According to PBE0, neutral antisite Cd on the Sn sublattice (CdSn) (site 2 of 2) in lead cadmium tin selenide (PbCdSn2Se4) [P2/m] (32-atom cell) has a theoretical widest gap near the Fermi level of 0.943 eV and a theoretical gap between filled and empty levels of 0.943 eV.

According to AM05, CuHgSeBr [Pmma] has a theoretical widest gap near the Fermi level of 0.738 eV and a theoretical gap between filled and empty levels of 0.738 eV.

At the HSE level, Cd substituting for Ag in Ag3VS3Se [R3m] (1 in 12) shows a theoretical widest gap near the Fermi level of 1.406 eV, a theoretical gap between filled and empty levels of 1.406 eV, a net spin moment of the cell of 1 μB and a largest spin moment on one atom of 1.014 μB.

According to DD-r²SCANH, Zn on the Al site (ZnAl) in BaSr2AlO4F [I4/mcm] (1 in 4) (remark: doubtful: the run may have ended in a false, metastable or unconverged electronic or spin state) has a theoretical widest gap near the Fermi level of 5.787 eV and a theoretical gap between filled and empty levels of 0.000 eV.